Task: estimate the DFT-PBEsol result for Ge4HfLu [Pm, #6].
Answer: density of states N(E) averaged over approximately EF ± 0.4 eV 0.288 states/eV per atom and Γ-point frequency of the computational cell's topmost phonon branch 243.5 cm^-1

Task: estimate the r2SCAN-L result for cubic P2Si.
Answer: density of states N(E) averaged over approximately EF ± 0.4 eV 0.112 states/eV per atom

Q: What does r2SCAN+SOC give for Mo2Si8WZr [P4/mmm, #123]?
A: The density of states N(E) averaged over approximately EF ± 0.4 eV is 0.195 states/eV per atom.

Q: What does DFT-HSE06 give for Sc2NbPt6Ni3 [C2/m]?
A: The density of states N(E) averaged over approximately EF ± 0.4 eV is 0.320 states/eV per atom and the ScPt2Ni–NbPt2Ni mixing energy (P4/mmm endmembers as reference) is -15.02 meV per atom.